Calculated properties

With hybrid DFT (HSE06), we obtain for the complex formed by substitutional tungsten on the indium site and a vacancy on the zinc sublattice in InGaZnO4 (P2/m, no. 10) (Ga and Zn ordered in rows, charge +2, spin 1/2, on the In site with 6 O at a mean 2.19 Å, about C1 symmetry) (remark: not fully relaxed) a sum of Ga atomic spin populations of -0.02 electrons, a sum of In atomic spin populations of 0.00 electrons, a sum of O atomic spin populations of 1.01 electrons, a sum of W atomic spin populations of 0.00 electrons and a sum of Zn atomic spin populations of 0.00 electrons.
Calculations on an O atom (in C5H7O2; bonded to C, and to Al of the surface; O-C 1.37 Å, O-surface Al 1.75 Å) of reacted acetylacetone (enol) (split into C5H7O2 (on Al and N) and H (on N)) on pristine AlN (10-10) facet (coverage 1.08 per nm²) with r2SCAN ΔSCF on r2SCAN+rVV10 geometries (remark: not checked against measurements; other products may be lower) yield an O 1s BE shift (ref. C-bonded O in Hacac gas) of -1.29 eV, an initial-state part of the O 1s shift (relative to O bonded to C in gaseous Hacac) of -0.26 eV and a final-state (screening) part of the O 1s shift (relative to O bonded to C in gaseous Hacac) of -1.03 eV.
Calculations on dissociative electron ionisation of an isolated SiH3SiH molecule into SiH⁺, neutral SiH3 and 2 outgoing electrons with PBE0-D3(BJ)//ωB97X-D3(BJ) (remark: not checked against measurements) yield a thermochemical threshold Eth(0 K) of 10.66 eV.
Calculations on the reaction N-[C3H7Cl2Si]* + HfCl4 → N-HfCl3* + [C3H7Cl2Si]Cl at a full inhibitor layer of trichloro(propyl)silane (bound by Si(nPr)Cl3 + H* → SiC3H7Cl2* + HCl; 2.6 per nm²), less one molecule per cell, on amorphous Si3N4 with 4.3 NH2 and 4.3 NH per 100 Å² of surface (1.16 nm² cell, gas at 10 Pa) with transition-state theory on r2SCAN+rVV10 (remark: not checked against measurements; an unconfirmed saddle; its edge-sharing tetrahedra may be unusually reactive; one patch of a glass that a learned potential made; the slab has a lower form; with estimated vibrations) yield an Arrhenius activation energy referenced to the adsorbed state at 250 °C of 1.54 eV, a log10 of the frequency factor for reaction of the adsorbed molecule in s⁻¹ at 250 °C of 13.1, a log k (base 10, k in s⁻¹) for the surface reaction from the adsorbed state at 250 °C of -1.8, a log10 of the rate constant of the reverse reaction in s⁻¹ at 250 °C of 1.0 and a log10 of the reaction probability at 250 °C of -15.4.
Calculations on substitutional cerium on the indium site in bixbyite In2O3 (on the 24d site with 6 O neighbours at a mean 2.19 Å, with the pure elements as reservoirs) with hybrid DFT (HSE06) (remark: a lower state may be missing; a hybrid suits this metal reservoir poorly; not checked against measurements) yield an E_form (EF at midgap) of -6.35 eV, a preferred defect charge q with the electron chemical potential at mid-gap of 1 e and a formation energy E_f of the defect with charge +1 for a Fermi level at the top of the valence band of -7.66 eV.
With TASK on r2SCAN geometries, we obtain for GaN (P63mc) with Mg on 2.08% of the Ga sites (9.2×10²⁰ cm⁻³) (periodic array of neutral dopants, at the undoped r2SCAN lattice, no spin-orbit coupling) (remark: the same calculation in HSE06 missed its lab check) a computed ΔEg on doping (host-like band edges) of 0.037 eV.
Calculations on the iron interstitial in cassiterite (SnO2) (charge +3, 5 unpaired electrons, no free-carrier scattering, 1e20 defects/cm³, averaged over directions) with r2SCAN + T-matrix and Boltzmann transport (remark: this method missed its lab check on dopants that give free carriers; the defect's scattering is probably a little low; leaves out scattering by the defect's spin or reorientation) yield a drop in κ_lat at T = 300 K of 44 % and an additional thermal resistivity at 300 K of 17 m K/kW.
With transition-state theory on HSE06-D3(BJ)//r2SCAN+rVV10, we obtain for the reaction Si-H* + MoOF4 → Si-(MoOF4·H)* on Si(100)-2×1:H, with a single H on every dimer atom (1.18 nm² cell, gas at 10 Pa) (remark: r2SCAN+rVV10 missed its lab check on sticking probabilities; an electron probably moves on adsorption; its electronic state is in doubt; the product can fall back, so it assumes a further step that takes 1 s; with estimated vibrations) a log10 of the site-normalized net reaction rate in s⁻¹ at 150 °C, with competing channels neglected of -12.3, a log10 of the site-normalized net reaction rate in s⁻¹ at 250 °C, with competing channels neglected of -12.4, a log10 of the site-normalized net reaction rate in s⁻¹ at 350 °C, with competing channels neglected of -12.4 and a log10 of the site-normalized net reaction rate in s⁻¹ at 450 °C, with competing channels neglected of -12.5.
Calculations on the gas-phase reaction AlH2(iPr) → AlH2 + iPr with a collision-limit estimate on r2SCAN-D4//PBE0-D3(BJ) (remark: not checked against measurements) yield an upper-limit estimate of log10(k∞ / s⁻¹) at T = 200 °C of -10.7, an upper-limit estimate of log10(k∞ / s⁻¹) at T = 300 °C of -5.6 and an upper-limit estimate of log10(k∞ / s⁻¹) at T = 400 °C of -2.1.
Calculations on the gas-phase ion-pair formation e⁻ + GeCl3(dmae) → GeCl3⁻ + dmae⁺ (rearranged) + e⁻ (dmae: 2-dimethylaminoethoxo) with B2GP-PLYP-D3(BJ)//ωB97X-D3(BJ) (remark: not checked against measurements) yield a thermochemical threshold Eth(0 K) of 4.89 eV.
With ωB97X-D3(BJ), we obtain for the gas-phase ligand exchange NiCp2 + AlCl3 → NiCpCl + AlCpCl2 a transition-state entropy at 298 K and 1 bar (relative to the separated reactants, triplet path, step 1 of 2) of -165.1 J/(mol K) and a zero-point contribution to the transition-state enthalpy (relative to the separated reactants, triplet path, step 1 of 2) of 2.5 kJ/mol.
With DFT (r2SCAN), we obtain for Zr at the Cu(111)/β-Si3N4(0001) coincidence interface (substituting on the most compressed Cu site, one solute atom per 0.50 nm², matched at 9:1 surface cells, rotated by 0°, Si3N4 strained by -0.3% and -0.3%) (remark: not checked against measurements; an idealized interface, with no sites tried inside the Si3N4) an energy of the segregated solute minus that of the solute on a substitutional site in bulk Cu of 0.35 eV.